Calculated properties

We ran HSE06//r²SCAN+rVV10 on OH-covered bixbyite-type In$_{2}$O$_{3}$(111) with 3.4 nm⁻² bridge-bonded OH, after one-for-one Cl-for-OH exchange of 1.1 OH nm⁻² (periodic surface cell, 1.78 nm² in area) and found that its E$_{VBM}$ − E$_{vac}$ for the upper half of the slab is -7.15 eV and its LUMO energy of the top half of the slab with respect to the vacuum level is -4.38 eV.